According to PBEsol on HSE06 bands + spin-orbit coupling, InB3N4 [Cm] (+1% biaxial strain in the (001) plane) has a directionally averaged electron mobility at 300 K of 120.1 cm2/V·s, a directionally averaged electron mobility in the plane of the applied strain at T = 300 K of 93.12 cm2/V·s, a 300 K electron mobility, perpendicular to the plane of strain of 174.1 cm2/V·s, a μ_h (300 K, directional average) of 14.06 cm2/V·s, a hole mobility at 300 K averaged over directions in the strained plane of 19.26 cm2/V·s and a hole mobility perpendicular to the strained plane at 300 K of 3.655 cm2/V·s.